When Hg2PuF8 (C2) is calculated with r2SCAN, the ΔE_f is -2.62 eV/atom.